Calculated properties

Within r²SCAN ΔSCF, Re on Ga's site in wurtzite GaN (P63mc) (charge +4, atom: N with 1 Re at 1.83 Å and 3 Ga at 2.14 Å, 1.8 Å from the defect) (remark: such values missed their lab check) is found to have an initial-state N 1s binding-energy shift with respect to the pristine crystal of 3.31 eV.
Within harmonic transition-state theory on RPBE//rev-vdW-DF2, Al(Me-amd)(C2H5)2(ads) → Al(C2H5)2(ads) + Me-amd(ads) on RuAl(110) (Al/Ru-terminated) (Me-amd: N,N'-dimethylacetamidinate) (remark: the reactant is unbound in this method, so this means little) is found to have a decadic logarithm of the forward rate coefficient in s⁻¹ at 200 °C of 12.0, a decadic logarithm of the forward rate coefficient in s⁻¹ at 300 °C of 12.2 and a decadic logarithm of the forward rate coefficient in s⁻¹ at 400 °C of 12.3.
An F atom (in C4F5; bonded to C; F-C 1.32 Å; one of 4 alike) of reacted hexafluorobutadiene (split into C4F5 (on Si) and F (on Si)) on OH/H-terminated Si(100)-(2×1) (one of each per dimer, all OH on the same side of the dimer row) (surface coverage 0.85 nm⁻²) was studied in HSE06 ΔSCF on r²SCAN+rVV10 geometries (remark: not checked against measurements; the surface is metastable, as it has a lower form; other products may be lower), where its shift in F 1s binding energy relative to F–C in gaseous C4F6 at 1.31 Å bond length equals -1.85 eV.
Within PBEsol + Kubo-Greenwood, tungsten atoms randomly occupying aluminum lattice sites in tetragonal copper dialuminide (I4/mcm, #140) (concentration 4% on the aluminum sublattice, 2.9 per 100 sites overall, frozen ions, orientationally averaged) is found to have a residual (zero-temperature) resistivity of 47.1 micro-ohm cm and a specific residual resistivity of the defects ρ0/c of 16 μΩ cm per % of sites.
Within RPBE on r²SCAN geometries, Ti migration by the vacancy mechanism in ScAl (Pm-3m) (on Sc's site, paired with a vacancy of Sc) (remark: not checked against measurements; the whole cell distorts, so it may depend on the cell's size; activation energies built on it missed their lab check) is found to have a barrier to long-range 3D migration of 1.53 eV and a highest transition-state energy among the impurity hops, referenced to the ground-state impurity–vacancy complex of 1.53 eV.
Within RPBE at r²SCAN's lattice, substitutional Al on the Y site (AlY) in cubic yttrium sesquioxide (Ia-3, #206) (charge 0, C2 symmetry, local vibrational mode: the only one found about its light atoms, mostly of atoms other than the defect's Al) (remark: its lab check passed, but had no case like this; may lie within the host's longitudinal optical band) is found to have a harmonic vibrational wavenumber of 621 cm⁻¹.
Substitutional Sn on the Hf site (SnHf) in tetragonal hafnium(IV) silicate (I4_1/amd, #141) (charge +1, spin 1/2, about C1 symmetry, nucleus: O with 1 Si at 1.61 Å, 1 Sn at 2.22 Å and 1 Hf at 2.26 Å, 2.52 Å from the atom with the most spin) was studied in HSE, where its PAW-sphere p spin population of the atom equals 0.042 electrons.
Within r²SCAN on HSE06 geometries, B on C's site next to Cl on C's site in 4H-SiC (P63mc) (4H polytype, charge -1, spin 1/2, on the hexagonal site of C and the quasi-cubic site of C, about C1 symmetry, nucleus: Si with 3 C at 1.83 to 1.84 Å, 1 Cl at 2.45 Å and 3 Si at 2.64 to 2.65 Å, with the most spin) is found to have a local spin population from Voronoi analysis of 0.323 electrons.
substitutional In on an Si site near the amorphous SiO2/amorphous InGaZnO4 interface (distance to interface 1 = 0.2 Å, in a-SiO2, O coordination number 4) was studied in HISS (remark: one site in one model; the same calculation in HSE06 missed its lab check), where its (0/-1) charge transition level above the a-InGaZnO4 VBM equals 1.52 eV.
Within r²SCAN, Mg segregated to the coincidence interface between Cu(111) and N-terminated wurtzite AlN(000-1) (substitutional on Cu (0.8 Å from the interface plane, one solute per 0.72 nm²), 13:9 commensurate cells, misorientation 13.9°, AlN strains -2.2% and -2.2%) (remark: not checked against measurements; an idealized interface, with no sites tried inside the AlN; the cell's two interfaces act on each other across the thin layer) is found to have a segregation energy from substitutional solution in bulk copper (negative when the solute is bound) of -1.91 eV.
Within r²SCAN+rVV10, one Kr atom in MgAl2O4 with an amorphous structure (bottleneck geometry for a single cell: centre to nearest atom of the empty glass 0.8 Å, shortest guest–glass separation Kr···Al 2.43 Å) (remark: a learned potential made the glass; bonds of the glass change; a lower path may be missing) is found to have a jump length across the barrier of 0.8 Å, a maximum displacement of any glass atom between the initial and final states of the hop of 1.5 Å, an Em of that single hop from its higher-energy site (coarser settings) of 0.20 eV and a single-hop migration barrier from the deeper site (coarser settings) of 0.32 eV.
Within r²SCAN, lanthanum–yttrium co-doped tetragonal Hf0.5Zr0.5O2 (P42/nmc), on 6.25% and 6.25% of cation sites respectively, with 3.12% of O sites vacant as compensation (stress-free, Hf14Zr14La2Y2O62 SQS supercell, one configuration) (remark: not checked against measurements; the tetragonal cell is distorted, and is tetragonal only on average) is found to have a calculated bandgap (counting any defect levels) of 4.50 eV.
A Ga atom (bonded to 4 O; 3.90 Å from the defect) at interstitial H (charge -1; as H on metal; nearest metals In at 1.8 Å, Ga at 1.9 Å, Ga at 2.3 Å, In at 2.6 Å and Ga at 3.7 Å) in amorphous 3:2:1 indium-gallium-zinc oxide was studied in HSE06 on r²SCAN geometries (remark: such values missed their lab check; a learned potential made the glass; usually not the lowest form at this charge; includes a lasting rearrangement of the glass), where its gallium-71 quadrupolar coupling C_Q equals 16.3 MHz.
Within HSE, an added As atom (bonded to 3 As at 2.46 to 2.48 Å; 8.1 Å into the In0.5Ga0.5As from the interface) at As on Ga's site with added H (charge +1; 8.8 Å into the In0.5Ga0.5As from the interface) in a stack of Al2O3 on As-terminated In0.5Ga0.5As(001) (remark: one small model of the interface; the alloy is an ordered stand-in) is found to have a net charge on As from ground-state IAO population analysis of 0.14 e.
An isolated [110] nanowire with a diameter of 0.77 nm, made of cubic gold dialuminide (Fm-3m, #225) (11 atoms/cell, cell formula Al7Au4) was studied in RPBE on rescaled r²SCAN geometries (remark: this method missed its lab check on elements' work functions), where its electron work function equals 4.15 eV.
Within GGA-PBEsol, an anatase-based superlattice with TiO2 and SnO2 layers parallel to the (100) plane (2 and 2 cation planes in turn, stress-free, space group Pmna, the ideal anatase cell's axes) (remark: the same calculation in r2SCAN+rVV10 missed its lab check) is found to have a soft-mode frequency along the a axis of 245 cm⁻¹, a frequency of the b-polarised soft phonon of 80 cm⁻¹, a frequency of the c-polarised soft phonon of 281 cm⁻¹, a soft-mode fraction of the ionic dielectric constant along a of 0.45, a soft-mode fraction of the ionic dielectric constant along b of 0.36 and a relative contribution of the soft mode to the lattice dielectric constant along c of 0.50.